| formula | symmetry | functional | shear modulus [GPa] | Young's modulus [GPa] | Poisson ratio | density [g/cm³] | hydrostatic bulk modulus [GPa] | universal anisotropy index |
|---|---|---|---|---|---|---|---|---|
| Ta$_{5}$NbRu$_{6}$ | Immm | r²SCAN | 94.4 | 253 | 0.34 | 14.1 | 265 | 0.15 |